Calculated properties

[a mean-field microkinetic model on r²SCAN+rVV10//rev-vdW-DF2 (worse than guessing on published processes)] thermal ALD of RuAl on Al/Ru-terminated RuAl(110) from Ru(EtCp)2, then AlH(CH3)2, doses: 10 Pa for 2 s then 100 Pa for 10 s, with 5 s purges (remark: this model missed its lab check; the model has no sink for the precursor's carbon, so any that stays limits growth; the slab's lower magnetic state isn't used; no growth of RuAl, with solid C favoured; that may be false, as this functional puts deposition too far uphill): net Al growth per cycle (100 °C) = 0.00 atoms/nm², net Ru growth per cycle (100 °C) = 0.00 atoms/nm², net Al growth per cycle (200 °C) = 0.049 atoms/nm², net Ru growth per cycle (200 °C) = 0.00 atoms/nm², net Al growth per cycle (300 °C) = 0.00 atoms/nm², net Ru growth per cycle (300 °C) = 0.00 atoms/nm²